Calculated properties

According to ωB97X-D3(BJ), InF3 + SiH(CH3)3 → InHF2 + SiF(CH3)3 (gas-phase ligand exchange) has an entropy of activation at 298 K and 1 bar (singlet pathway, from separated reactants) of -162.6 J/(mol K) and a vibrational zero-point component of Δ‡H on the singlet PES referenced to the separated reactants of 2.0 kJ/mol.